Simulation summary

Calculations on Nb2Rh3In [P4/mmm] with r²SCAN yield an ε′(633 nm) of -0.13 and an imaginary part of the dielectric constant at a wavelength of 633 nm of 32.
With r²SCAN, we obtain for Hf<sub>2</sub>RhPt<sub>5</sub> [#55] an ε′(633 nm) of 11 and an imaginary part of the dielectric constant at a wavelength of 633 nm of 30.
Calculations on Ta5NbMo4 [P4/mmm] with r²SCAN yield an ε′(633 nm) of -3.1 and an imaginary part of the dielectric constant at a wavelength of 633 nm of 17.
Calculations on YScRhIr [#216] with r²SCAN yield an ε′(633 nm) of -8.5 and an imaginary part of the dielectric constant at a wavelength of 633 nm of 11.